Simulation summary

Crystal, Space group, Method, Remark, "E_mix (ref. PbO2 and GeO2, both Pa-3) [meV per atom]"
monoclinic PbGeO4, #14, DFT (PBEsol), doubtful: the cell and its end members may not have kept one structure, -0.728
PbGe3O8, R-3, MACE-MPA-0 (machine-learned potential), doubtful: the cell and its end members may not have kept one structure, -17.83